First-principles data

formula; case; functional; remark; result
clean W(110) surface; "bis(cyclopentadienyl)dimethylhafnium adsorbed on a full inhibitor layer of butanethiol (bound by BuSH → C4H9S* + ½ H2; 6.1 per nm²), less one molecule per cell,, slab cell with a surface area of 1.48 nm²"; r²SCAN+rVV10; "not checked against measurements; the reference layer relaxed to a lower form"; molecular adsorption energy (negative if bound) -0.58 eV
amorphous MoO3 with 4.1 OH/nm² (model of the native oxide on Mo); "reaction O-H* + MoO2Cl2 → O-MoO2Cl* + HCl at a full inhibitor layer of ethanol (bound by EtOH + OH* → C2H5O* + H2O; 3.4 per nm²), slab cell with a surface area of 1.46 nm²"; ωB97M-V//r²SCAN+rVV10; "not checked against measurements; one patch of a glass that a learned potential made"; reaction energy before product desorption, relative to the separated reactants 0.38 eV
4H-SiC(0001), with one H on each top Si atom; reaction Si-H* + HfCp(NMe2)3 → Si-Hf(C5H5)(NMe2)2* + HNMe2 (HfCp(NMe2)3 = (cyclopentadienyl)tris(dimethylamido)hafnium), 0.98 nm² cell, gas at 10 Pa; transition-state theory on ωB97M-V//r²SCAN+rVV10; "r2SCAN+rVV10 missed its lab check on sticking probabilities; from a constrained structure, not a true saddle; on the hexagonally stacked one of this polytype's two terraces; with estimated vibrations"; "activation energy for reaction out of the adsorbed state from the Arrhenius equation at 250 °C 1.83 eV; log10 of the rate constant from the adsorbed state in s⁻¹ at 250 °C -7.1; log10 of the reaction probability at 250 °C -19.3"
OH-terminated amorphous SiO2 (4.1 OH nm⁻²); "reaction O-H* + Ru(acac)3 → O-Ru(acac)2* + Hacac (Ru(acac)3 = tris(acetylacetonato)ruthenium) at a full inhibitor layer of (dimethylamino)trimethylsilane (bound by SiMe3(NMe2) + H* → SiC3H9* + C2H7N; 2.8 per nm²), less one molecule per cell,, 1.45 nm² supercell, gas pressure 10 Pa"; transition-state theory on r²SCAN+rVV10; "not checked against measurements; crowded by its periodic images; from a constrained structure, not a true saddle; one patch of a glass that a learned potential made; the slab has a lower form; the top may be a constrained point on the way into the layer; with estimated vibrations"; "log10(ν / s⁻¹) of the reaction out of the adsorbed state at 250 °C 11.0; log10 of the rate constant from the adsorbed state in s⁻¹ at 250 °C -4.7"